Computed values

r2SCAN+U predicts that normal spinel MnGa₂O₄ has a density of 5.68 g/cm3 and an energy relative to the most stable decomposition products of -48 meV atom⁻¹.